Simulation summary

Calculations on CrLa$_{2}$O$_{6}$ in C2/c (temperature: 600) with Boltzmann equation in the hybrid HSE06 yield a mean width of the phonons, as a share of their frequency, at 600 K by the Boltzmann equation in HSE06 of 11.17 %.
Calculations on V$_{2}$SiO$_{5}$ in Fddd (temperature: 600) with Boltzmann equation in the hybrid HSE06 yield a mean width of the phonons, as a share of their frequency, at 600 K by the Boltzmann equation in HSE06 of 2.90 % and a share of the lattice thermal conductivity that is tunnelling between modes at 600 K by the Boltzmann equation in HSE06 of 15.00 %.
Calculations on LaCrO3 in #167 (temperature: 600) with Boltzmann equation in the hybrid HSE06 yield a mean width of the phonons, as a share of their frequency, at 600 K by the Boltzmann equation in HSE06 of 6.63 % and a share of the lattice thermal conductivity that is tunnelling between modes at 600 K by the Boltzmann equation in HSE06 of 29.57 %.